compound	symmetry	functional	remark	largest local moment [μ_B]	magnetization [T]	modulus of the electron spin polarization P(EF) [%]	ferromagnetic stabilization energy relative to the lowest competing magnetic order [meV per magnetic atom]
tetragonal GdThCN	P4/mmm, No. 123	r²SCAN	the magnetic order is undecided	6.95	1.16	3	3